Computed values

Pr2MoB2O9 in P-1, #2
functional: r2SCAN
O 2p orbital occupancy per atom: 4.8
occupied O 2p band center relative to the valence band maximum: -2.48 eV

rock-salt barium selenide in Fm-3m, #225
functional: r2SCAN+rVV10
pressure coefficient of the band gap dE_g/dP: -38.3 meV/GPa
calculated change in band gap per unit volumetric strain: 1.56 eV
calculated derivative of the smallest direct gap with respect to ln V: 2.01 eV
inverse volume compressibility: 40.7 GPa
experimental value: bulk modulus = 41.5 GPa